Calculated properties

We ran rev-vdW-DF2 on loss of one Br atom from adsorbed SiBr₂I₂ to the surface, forming SiBrI₂* and Br*, on Si-terminated Mo₅Si₃(110) (remark: this method missed its lab check; a much lower path may exist; DFT didn't follow the whole path) and found that its activation barrier from the adsorbed reactant is 1.70 eV and its energy of the transition state relative to the gas-phase reactant is -0.78 eV.

We ran HSE06 on Y on Ca's site next to a vacancy of Ca in CaF2 (Fm-3m) (in its lowest form at each charge) (remark: not checked against measurements) and found that its transition level above valence band (0/-1) is 1.46 eV, its pressure coefficient of the transition level's height above the valence band (0/-1) is 30 meV/GPa and its pressure coefficient of the transition level's depth below the conduction band (0/-1) is 46 meV/GPa.

When Fe incorporated on the Ge sublattice in rutile GeO₂ (charge -1, spin 5/2, about D2h symmetry, nucleus: O with 3 Ge at 1.87 to 1.90 Å, 4.44 Å from the atom with the most spin, mean of 8 alike) is calculated with r2SCAN on HSE06 geometries (remark: in a test radical the isotropic part was over 25% off the all-electron value), the isotropic ¹⁷O hyperfine coupling a is -0.50 MHz and the axial ¹⁷O hyperfine coupling b (A∥ = a + 2b) is -0.27 MHz.

We ran binary-encounter-Bethe (BEB) theory on G0W0 levels//ωB97X-D3(BJ) on gaseous 2-C4F6 (name: hexafluoro-2-butyne) (remark: not checked against measurements) and found that its electron-impact ionization rate coefficient (Maxwellian electrons, kT = 2 eV) is 4.6e-17 m³/s, its electron-impact ionization rate coefficient (Maxwellian electrons, kT = 3 eV) is 6.5e-16 m³/s, its electron-impact ionization rate coefficient (Maxwellian electrons, kT = 5 eV) is 6.8e-15 m³/s and its electron-impact ionization rate coefficient (Maxwellian electrons, kT = 10 eV) is 5.3e-14 m³/s.

When an O atom (bonded to N of the surface) of reacted O3 (split into H2NO (with NH2 from the slab, with no bond to the surface) and O2 (on Si)) on (101) surface of α-cristobalite SiO₂ with NH₂ at a coverage of 4.9 nm⁻² (surface coverage 0.61 nm⁻²) is calculated with r2SCAN on r2SCAN+rVV10 geometries (remark: one of several forms of this termination; the surface is metastable, as it has a lower form; other products may be lower), the Bader charge of O (ground state) is -0.31 e.

We ran G0W0@ωB97X-D3(BJ)//ωB97X-D3(BJ) on gaseous Rh(Me-amd)(C2H4)2 (name: (N,N'-dimethylacetamidinato)bis(ethylene)rhodium) (remark: not checked against measurements) and found that its binding energy of occupied level 1 (counted from the highest, with levels of like energy grouped) is 7.2 eV, its binding energy of occupied level 2 (counted from the highest, with levels of like energy grouped) is 7.5 eV, its binding energy of occupied level 3 (counted from the highest, with levels of like energy grouped) is 8.1 eV, its binding energy of occupied level 4 (counted from the highest, with levels of like energy grouped) is 8.8 eV, its binding energy of occupied level 5 (counted from the highest, with levels of like energy grouped) is 9.7 eV and its binding energy of occupied level 6 (counted from the highest, with levels of like energy grouped) is 9.8 eV.

When the reaction AlMe2(OiPr) → AlMe(OiPr)* + Me* (dissociative adsorption) on bare α-Al2O3(0001) (cell area 1.37 nm²) is calculated with r2SCAN+rVV10, the zero-point correction to the adsorption energy before reaction is 0.04 eV and the zero-point correction to the reaction energy (from the separated reactants to the product) is 0.02 eV.

We ran optB86b-vdW on r2SCAN geometries on vacancy-assisted Fe migration in WC (#187) (on the W sublattice, in a pair with one W vacancy) (remark: the same calculation in r2SCAN missed its lab check) and found that its activation energy of diffusion at a fixed vacancy concentration is 3.50 eV.

When gaseous SrMe2 (name: dimethylstrontium) is calculated with binary-encounter-Bethe (BEB) theory on G0W0 levels//ωB97X-D3(BJ) (remark: not checked against measurements), the total electron-impact ionization cross section at 50 eV is 13.3 Å², the total electron-impact ionization cross section at 70 eV is 13.1 Å², the total electron-impact ionization cross section at 100 eV is 12.0 Å², the total electron-impact ionization cross section at 200 eV is 8.75 Å², the total electron-impact ionization cross section at 500 eV is 4.83 Å² and the total electron-impact ionization cross section at 1000 eV is 2.85 Å².

We ran r2SCAN on an In atom (neighbours O at 2.14, 2.15, 2.19, 2.20, 2.25 and 2.32 Å; nearest metal In at 3.27 Å; 2.37 Å from the defect) at interstitial H (charge +1; as a hydroxyl; nearest metals Zn at 2.3 Å, In at 2.4 Å, In at 2.4 Å, In at 2.6 Å and In at 3.7 Å) in non-crystalline In-Zn oxide of metal composition In:Zn = 5:1 (remark: such values missed their lab check, which had only other elements; a learned potential made the glass) and found that its quadrupole coupling C_Q of ¹¹⁵In is 123 MHz and its field-gradient asymmetry η is 0.56.

When the gas-phase protolysis Rh(MeCp)(chd) + HBr → Rh(chd)Br + MeCpH (MeCpH: 1-methylcyclopentadiene, chd: 1,3-cyclohexadiene) is calculated with ωB97M-V//ωB97X-D3(BJ) (remark: this method missed its lab check on activation energies; the saddle lies below the separated products; a lower saddle may exist), the activation enthalpy at 298 K (from separated reactants, singlet path) is 65.3 kJ/mol.

When a surface Al atom (bonded to 4 N, and to Zr of the adsorbate; 1.0 Å below the adsorbate-free surface's top heavy atom) beside reacted ZrCp(NMe2)3 (split into C9H17N2Zr (on Al and N) and C2H6N (on Al)) on bare AlN(10-10) (coverage 0.59 per nm²) is calculated with HSE06 ΔSCF on r2SCAN+rVV10 geometries (remark: its lab check passed, but had no case like this; its calibration, in a metal, may not carry over; other products may be lower), the core-level Al 2p3/2 binding energy (from the vacuum level of the adsorbate-free surface, calibrated to one measured line) is 77.60 eV.

We ran HISS on a Sn–C defect pair (Sn_Hf–C_O) in m-HfO₂ (O site surrounded by 4 Hf atoms averaging 2.20 Å away, m_tot(q = 0) = 2 μB, m_tot(q = -1) = 1 μB, q = 0 not in its ground-state configuration) (remark: one charge is never the lowest (negative U); such values missed their lab check) and found that its relaxation energy (charge 0, from the geometry of charge -1) is 1.07 eV, its Huang Rhys factor (charge 0, from the geometry of charge -1) is 29, its effective phonon energy (charge 0, along the 0/-1 configuration coordinate) is 30 meV, its relaxation energy (charge -1, from the geometry of charge 0) is 1.09 eV, its Huang Rhys factor (charge -1, from the geometry of charge 0) is 29 and its effective phonon energy (charge -1, along the 0/-1 configuration coordinate) is 31 meV.

We ran HISS on F on O's site in amorphous In-Ga-Zn oxide (In:Ga:Zn = 2:3:1) (remark: a learned potential made the glass; not checked against measurements; some of the neutral vacancies are shallow in r2SCAN, and may ionise in a larger cell) and found that its standard deviation over sites of the Fermi level, counted upwards from the conduction band minimum, at which the ion takes two electrons and parts into a neutral O vacancy and a distant ion (charge +1) is 0.31 eV.

When a substrate-free layer, 0.29 nm thick, parallel to the (110) plane of Ta₂Si (#140) (3 atomic layers thick, Ta surface and Si subsurface layers on each side, 0.75 Å apart before relaxation) is calculated with r2SCAN (remark: the relaxation wasn't fully converged; magnetic here, unlike the bulk, perhaps spuriously; functionals differ widely on its moments), the largest atomic magnetic moment is 0.20 μB, the lowest atomic magnetic moment (negative if opposed to the largest) is 0.00 μB and the net sum of the atomic magnetic moments (per 4-atom cell) is 0.39 μB.

We ran r2SCAN on an extra Br atom in amorphous Ta36Si14N50 (in one cell, at the highest saddle of the easiest endless path, with nearby atoms Si 2.30, Ta 2.48, N 2.53, Ta 2.60, N 2.63, Ta 2.70, Ta 3.01 Å away, without zero-point energy) (remark: not checked against measurements; a most stable site has a host atom moved to another place, and a lower one may have been missed; for H in metallic glasses such barriers are mostly above the measured ones; a learned potential made the glass) and found that its activation energy of diffusion is 4.67 eV.

When the Ge-H bond cleavage of cluster Ge(GeH₃)₃-H (Ge model) by HF₂⁻(aq) with NH₄⁺(aq) (reactants plus 3 explicit H2O, preformed etchant complex conc. 1 M, direct non-adduct route) is calculated with ωB97M-V/SMD//B3LYP-D4 (remark: this method missed its lab check), the electronic energy of the reactant complex relative to the separated reactants is -36.5 kJ/mol, the electronic energy of the transition state relative to the separated reactants (Ge-F forms, Ge-H breaks and H transfer) is 83.0 kJ/mol and the electronic energy of the product complex relative to the separated reactants is -18.0 kJ/mol.

When the reaction Al(CH3)3* → Al(CH3)2* + CH3* on Mo(321) precovered with 7.2 Cl per nm² (1.11 nm² cell) is calculated with RPBE//rev-vdW-DF2 (remark: the layer rearranges into a higher form than its reference, and a lower one may exist; the clean surface's value is doubtful), the energy of the transition state less that on the clean surface, both relative to the gas is 2.68 eV.

When Fe incorporated on the Sc sublattice in cubic Sc₂O₃ (#206) (site 8a, first coordination shell 6 × O, average site–O distance 2.12 Å) is calculated with HSE06 (remark: this method missed its lab check on levels), the emission width at 300 K (hole capture at charge -1) is 0.70 eV.

We ran HSE06 on C on O's site next to Mg on Hf's site in HfZrO4 (Pc) (polar orthorhombic phase, Hf and Zr in alternate (001) planes, charge +1, spin 1/2, on the O site with 2 Hf and 1 Zr at a mean 2.11 Å, about C1 symmetry, nucleus: O with 1 C at 1.41 Å, 2 Zr at 2.17 to 2.34 Å and 1 Mg at 2.31 Å, 1.41 Å from the atom with the most spin) (remark: this charge is never the stable one) and found that its net p spin on the atom (in its PAW sphere) is 0.052 electrons.

We ran binary-encounter-Bethe (BEB) theory on G0W0 levels//ωB97X-D3(BJ) on gaseous P(OEt) (name: ethoxophosphorus) (remark: this method missed its lab check) and found that its peak total electron-impact ionization cross section is 11.1 Å².

We ran LAK on r2SCAN geometries on CdTe (F-43m) with Na on 1.56% of the Cd sites (2.3×10²⁰ cm⁻³) (periodic array of neutral dopants, at the undoped r2SCAN+rVV10 lattice, no spin-orbit coupling) (remark: the same calculation in HSE06 missed its lab check) and found that its rise of the absorption edge is 0.172 eV, its optical effective mass of the holes is 0.639 m_e and its unscreened plasma energy is 0.698 eV.

When an O atom (bonded to 3 Hf at 2.01 to 2.22 Å; 2.5 Å from the defect's centre; 4.9 Å into the monoclinic HfO2(001) from the electrode's outer plane) at F on O's site (2.7 Å into the monoclinic HfO2(001) from the electrode's outer plane) in a stack of Ti₃AlC(001)/m-HfO₂(001)/Ti₃AlC(001) stack is calculated with LAK ΔSCF on r2SCAN geometries (remark: atoms' shifts narrowly missed their lab check; one small model of the interface; atoms move off their sites; the stack's own moments are left out), the core-level O 1s binding-energy shift (relative to the same atom without the defect) is -0.36 eV.

When an O atom (bonded to 1 Ga and 2 Zn; 3.56 Å from the defect) at interstitial H (charge -1; as a hydroxyl; nearest metals Ga at 2.5 Å, Ga at 2.6 Å, Zn at 2.6 Å, Zn at 2.9 Å and Zn at 3.4 Å) in non-crystalline Ga-Zn oxide of metal composition Ga:Zn = 1:1 is calculated with LAK on r2SCAN geometries (remark: such values missed their lab check; a learned potential made the glass; metals trap two of the electrons; includes a lasting rearrangement of the glass), the quadrupole coupling C_Q of ¹⁷O is 4.79 MHz.